When a-(SnO2)0.565(ZnO)0.387(In2O3)0.047 is calculated with r2SCAN+rVV10 (remark: a learned potential made the glass), the ρ is 6.393 g/cm³, the Young's modulus is 122.615 GPa, the average coordination number of the cations is 5.356, the bond length (mean) is 2.058 angstrom and the formation energy relative to the pure elements is -1.716 eV/atom.